Calculated properties

Formula; System; Theory; Remark; Reverse barrier referenced to the products adsorbed separately [eV]
the reaction H2* + Cl* → HCl* + H* on Mo(110) precovered with 8.9 Cl per nm²; 1.12 nm² cell; optB88-vdW//rev-vdW-DF2; "the same calculation in rev-vdW-DF2 missed its lab check on clean surfaces' barriers; the layer rearranges into a higher form than its reference, and a lower one may exist; the barrier may be too high, as the path starts above the reactants' lowest state"; 0.68